monoclinic Ga2O3, defect pair of an O vacancy defect and substitutional N on the O site, on O bonded to 3 Ga at 1.91 Å on average and O bonded to 4 Ga at 2.01 Å on average, magnetization 1 μB per cell at charge 0 and 0 μB per cell at charge -1, not the lowest-energy form at charge -1 | DD-r2SCAN (remark: one charge is never the lowest (negative U); such values missed their lab check) | vertical emission energy for radiative electron capture at charge state 0 0.17 eV | vertical defect-to-conduction-band transition energy, initial charge -1 2.70 eV
4H-SiC, defect pair of a Si vacancy defect and antisite C on the Si sublattice, Si_h–Si_k site pair, M(q = -2) = 2 μ_B, M(q = -3) = 1 μ_B | DD-r2SCAN (remark: the spin is unsure; such values missed their lab check) | vertical emission energy for radiative electron capture at charge state -2 0.18 eV | vertical defect-to-conduction-band transition energy, initial charge -3 0.92 eV | vertical optical emission energy, defect to valence band, charge -3 before capture 2.58 eV | Franck-Condon photoionization energy for hole release from charge -2 3.33 eV
sphalerite-type CdTe, substitutional Ti on the Cd site, net magnetization 1 μB (q = +1), 2 μB (q = 0) | hybrid DFT (HSE06) (remark: such energies were too low in their lab check) | vertical emission energy for radiative electron capture at charge state +1 0.53 eV | vertical defect-to-conduction-band transition energy, initial charge 0 1.05 eV | vertical optical emission energy, defect to valence band, charge 0 before capture 0.47 eV | Franck-Condon photoionization energy for hole release from charge +1 0.98 eV
hexagonal BN, substitutional C on the N site, net magnetization 1 μB (q = 0), 0 μB (q = -1) | DD-r2SCAN (remark: such values missed their lab check) | vertical emission energy for radiative electron capture at charge state 0 3.18 eV | vertical defect-to-conduction-band transition energy, initial charge -1 4.08 eV | vertical optical emission energy, defect to valence band, charge -1 before capture 2.65 eV | Franck-Condon photoionization energy for hole release from charge 0 3.56 eV
α-Al2O3 in R-3c, Re on Al's site, net spin 2 μB at charge +2 and 3 μB at charge +1 | DD-r2SCAN (remark: such values missed their lab check) | vertical emission energy for radiative electron capture at charge state +2 6.17 eV | vertical defect-to-conduction-band transition energy, initial charge +1 8.62 eV | vertical optical emission energy, defect to valence band, charge +1 before capture 1.53 eV | Franck-Condon photoionization energy for hole release from charge +2 3.97 eV
ordered Hf0.5Zr0.5O2 in Pc, No. 7, substitutional Ag on the Hf site, net magnetization 1 μB (q = 0), 0 μB (q = -1) | hybrid DFT (HSE06) (remark: such energies were too low in their lab check) | vertical emission energy for radiative electron capture at charge state 0 3.10 eV | vertical defect-to-conduction-band transition energy, initial charge -1 5.40 eV
cubic Y2O3 in Ia-3, Sb on Y's site, on the Y site with 6 O neighbours at a mean 2.28 Å, net spin 0 μB at charge -2 and 1 μB at charge -3 | hybrid DFT (HSE06) (remark: it has rearranged away from the named sites; one charge is never the lowest (negative U); the host also self-traps holes; such energies were too low in their lab check) | vertical optical emission energy, defect to valence band, charge -3 before capture 3.49 eV
rutile GeO2 in P42/mnm, No. 136, substitutional Cd on the Ge site, net magnetization 1 μB (q = -1), 0 μB (q = -2) | DFT (r2SCAN) (remark: such energies were too low in their lab check) | vertical emission energy for radiative electron capture at charge state -1 0.90 eV | vertical defect-to-conduction-band transition energy, initial charge -2 2.23 eV | vertical optical emission energy, defect to valence band, charge -2 before capture 0.27 eV | Franck-Condon photoionization energy for hole release from charge -1 1.61 eV
monoclinic ZrO2 in P21/c, As on O's site, on the O site with 4 Zr neighbours at a mean 2.21 Å, net spin 0 μB at charge +5 and 1 μB at charge +4, in a metastable form at charge +5 | HISS (remark: it has rearranged away from the named sites; one charge is never the lowest (negative U); an unsure charge correction; the host also self-traps holes; such values missed their lab check) | vertical optical emission energy, defect to valence band, charge +4 before capture 0.42 eV | Franck-Condon photoionization energy for hole release from charge +5 5.27 eV
zircon-type HfSiO4, substitutional vanadium on the Hf site, net magnetization 1 μB (q = 0), 2 μB (q = -1) | DFT (r2SCAN) (remark: such energies were too low in their lab check) | vertical emission energy for radiative electron capture at charge state 0 2.62 eV | vertical defect-to-conduction-band transition energy, initial charge -1 4.86 eV | vertical optical emission energy, defect to valence band, charge -1 before capture 1.13 eV | Franck-Condon photoionization energy for hole release from charge 0 3.37 eV
bixbyite In2O3 in Ia-3, No. 206, substitutional Mn on the In site, In site type: 6 × O at mean 2.19 Å, spin polarization 3 μB at q = +1 and 4 μB at q = 0, metastable minimum used for q = +1 | hybrid DFT (HSE06) (remark: the host also self-traps holes; such energies were too low in their lab check) | vertical optical emission energy, defect to valence band, charge 0 before capture 0.36 eV
sphalerite ZnSe, H interstitial, net magnetization 1 μB (q = 0), 0 μB (q = -1) | DFT (r2SCAN) (remark: one charge is never the lowest (negative U); such energies were too low in their lab check) | vertical emission energy for radiative electron capture at charge state 0 0.06 eV | Franck-Condon photoionization energy for hole release from charge 0 1.82 eV
indium gallium zinc oxide (InGaZnO4) in P2/m, No. 10, defect pair of a H interstitial and an In vacancy defect, cation-ordered structure, In site coordinated by 6 O, average distance 2.19 Å, total magnetic moment 1 μB for q = -1 and 0 μB for q = -2 | DD-r2SCAN (remark: such values missed their lab check) | vertical emission energy for radiative electron capture at charge state -1 0.84 eV | vertical defect-to-conduction-band transition energy, initial charge -2 3.30 eV | vertical optical emission energy, defect to valence band, charge -2 before capture 0.78 eV | Franck-Condon photoionization energy for hole release from charge -1 3.24 eV
hexagonal La2O3 in P-3m1, Si on La's site, net spin 0 μB at charge +1 and 1 μB at charge 0 | hybrid DFT (HSE06) (remark: one charge is never the lowest (negative U); depends on the cell's size; the host also self-traps holes; such energies were too low in their lab check) | vertical optical emission energy, defect to valence band, charge 0 before capture 3.66 eV
wurtzite AlN in P63mc, No. 186, substitutional As on the N site, net magnetization 2 μB (q = +2), 1 μB (q = +1) | hybrid DFT (HSE06) (remark: the spin is unsure; such energies were too low in their lab check) | vertical emission energy for radiative electron capture at charge state +2 4.27 eV | Franck-Condon photoionization energy for hole release from charge +2 1.32 eV
rutile SnO2 in P42/mnm, No. 136, substitutional Ir on the Sn site, net magnetization 2 μB (q = +1), 1 μB (q = 0) | hybrid DFT (HSE06) (remark: such energies were too low in their lab check) | vertical emission energy for radiative electron capture at charge state +1 0.45 eV | vertical defect-to-conduction-band transition energy, initial charge 0 1.81 eV | vertical optical emission energy, defect to valence band, charge 0 before capture 1.05 eV | Franck-Condon photoionization energy for hole release from charge +1 2.41 eV